ZnCdHg4Se2Te4 (C2, monoclinic) | r²SCAN | energy of formation -0.29 eV per atom
MgSiO3 post-perovskite (Cmcm) | MACE-MPA-0 (machine-learned potential) | energy of formation -2.70 eV per atom [experimental value: MgSiO3 (I): formation enthalpy = -1548.9 kJ/mol, or -3.2107 eV/atom (298.15 K, HF solution calorimetry)]
Ti4TaMn (C2/m) | r²SCAN | energy of formation -0.02 eV per atom
tantalum tungsten molybdenum carbide (TaWMo2C4) (P3m1, trigonal) | vdW-DF-cx (remark: doubtful: it includes the strain energy of another functional's geometry) | energy of formation -0.25 eV per atom
intermetallic LaCoRhPt3 (Imma, orthorhombic) | r²SCAN (remark: not the ground state) | energy of formation -0.62 eV per atom
Ba2PtAl (R3m) | WC (remark: doubtful: it relaxed to a cell whose proportions differ from the given one's by over 8%) | energy of formation -0.61 eV per atom
intermetallic Mn4Ga4Al3In (Imm2, orthorhombic) | GGA-PBEsol | energy of formation -0.13 eV per atom
barium gallium oxide (BaGa4O7) (P6_3/m, hexagonal) | GGA-PBEsol | energy of formation -2.16 eV per atom
Sc2AsS (R-3m, rhombohedral) | HSE (remark: doubtful: it includes the strain energy of another functional's geometry) | energy of formation -1.84 eV per atom
WSeTe (C2/m, monoclinic) | rVV10 | energy of formation -0.22 eV per atom
HfZr2S2Se4 (Cm, monoclinic) | r²SCAN (remark: doubtful: it includes the strain energy of another functional's geometry) | energy of formation -1.66 eV per atom
intermetallic MoCr8 (I4/mmm, tetragonal) | PET-OMat-S (machine-learned potential) | energy of formation 0.04 eV per atom